First-principles data

crystal; space group; functional; computed band gap [eV]
ordered Cs0.2Rb0.8F; C2/m; DFT (r2SCAN); 6.29